According to SevenNet-0 (machine-learned potential), Nb4AlC2P (space group P-6m2) has a formation energy of -0.68 eV per atom.
At the HSE06 level, a slab cut parallel to the (110) plane of intermetallic ScIrGa2 (~8 Å thick, indexed on the ordered crystal's axes, outermost Sc replaced by Mg) shows a work function of 3.81 eV.
At the HSE06 level, the intermetallic In3Ga2Sn2 (100) surface (space group C2/m) (15.3 Å thick layer) (remark: doubtful) shows a density of states within about 0.2 eV of the Fermi level of 0.340 states/eV per atom.
At the PBEsol level, intermetallic Co3Zn (space group R-3m) shows a density of states within about 0.2 eV of the Fermi level of 1.030 states/eV per atom, a mean Fermi velocity of 2.851 10⁵ m/s, a spin polarisation near the Fermi level of -59.97 % and a largest spin moment on one atom of 1.629 μB.
At the LDA level, the (10-10) surface plane of iron cobalt germanide Fe2Co3Ge (space group P-3m1) (13.8 Å thick layer) shows a work function of 4.65 eV.
According to r2SCAN, the CdCu2SiSSe3 (010) surface (space group Cm) (4.0 Å thick layer) has a surface energy of 0.44 J/m².
At the HISS+SOC level, the ordered Mg0.4Cd0.6S (100) surface (space group Imm2) (8.1 Å thick layer) shows a calculated band gap of 3.74 eV.
At the PBEsol level, Mn at the Ru position (next to 4 Al, 6 Ru and 4 Ta) in intermetallic TaRu5Al4 (space group P4/mmm) (1 out of 20) shows a substitution energy of 0.84 eV.
At the HLE17 level, a neutral O vacancy (site 3 of 3) in layered perovskite Ta2SrK2O7 (simulation box of 24 atoms) (remark: doubtful: the moment doesn't fit the electron count, so bands are partly filled on this k-mesh) shows a net spin moment of the cell of 1.875 μB and a largest spin moment on one atom of 0.539 μB.
According to HSEsol, the (110) surface of CrMnAl2 (space group P4mm) (8.2 Å film) has a density of states within about 0.2 eV of the Fermi level of 0.203 states/eV per atom.
According to r2SCAN, the cerium nickel boride CeNiB4 (space group I4/mmm) has a density of states within about 0.4 eV of the Fermi level of 0.855 states/eV per atom.
At the MACE-MPA-0 (machine-learned potential) level, intermetallic RhNi4 (space group I4/m) shows an elastic constant C44 of 129.0 GPa, a Poisson's ratio (Hill average) of 0.308, a longitudinal speed of sound in a polycrystal of 5.949 km/s, a transverse speed of sound in a polycrystal of 3.131 km/s and an elastic Debye temperature of 458.9 K.
At the PBEsol level, Sb at the Si position in langasite-type Sr3Fe3Si2NbO14 (1 out of 6) (remark: not the ground state) shows a net spin moment of the cell of 44 μB and a largest spin moment on one atom of 3.689 μB.
According to HSE06, a neutral Pd vacancy (site 3 of 5) in ZrPd14Bi (space group P4/mmm) (32-atom cell) has a density of states within about 0.4 eV of the Fermi level of 0.596 states/eV per atom.
According to HSE06, a slab cut parallel to the (001) plane of calcium indium fluoride CaInF6 (approx. thickness 13 Å, Cl instead of the outermost F) has a calculated band gap of 0.00 eV.
At the r2SCAN level, the (010) surface of TiRu3Al2 (space group Cmmm) (12.7 Å film) shows a density of states within about 0.2 eV of the Fermi level of 0.752 states/eV per atom.